Q: What does PET-MAD-S 1.6 (machine-learned potential) give for AgAlLi₂ in F4̄3m, No. 216?
A: The shear modulus (Hill average) is 27.21 GPa, the Young's modulus (Hill average) is 68.52 GPa, the elastic constant C11 is 62.89 GPa, the elastic constant C12 is 39.69 GPa, the elastic constant C44 is 47.57 GPa and the Poisson's ratio (Hill average) is 0.259.